Calculated properties

With r2SCAN+rVV10, we obtain for a surface O atom (bonded to Si, and to Hf of the adsorbate; level with the adsorbate-free surface's top heavy atom) beside reacted Hf(NMe2)4 (turned into C8H25HfN4 (with H from the slab, on O)) on Si₀.₅Ge₀.₅(100) with Si–OH and Ge–H on every dimer, alternating sides along the dimer row (surface concentration Γ = 0.82 nm⁻²) (remark: one random arrangement of the alloy; other products may be lower) a bond length O-Si of 1.62 Å and a bond length O-Hf (to the adsorbate) of 1.98 Å.